Computed values

| crystal | case | theory | r(In–O_leaving) [Å] | imag. freq. (abs. value) [cm^-1] |
|---|---|---|---|---|
| second transition structure along the aqueous pathway for H3O⁺-assisted In–O scission by HF in In2O3 modeled as an InCl2(H2O)-OIn(OH)2(H2O) cluster | 3 further explicit waters, etchant at 1 mol/L, its parts already together, a path on which the metal first binds the new group; at this point: In-O breaks | B3LYP-D4/C-PCM | 3.079 | 84 |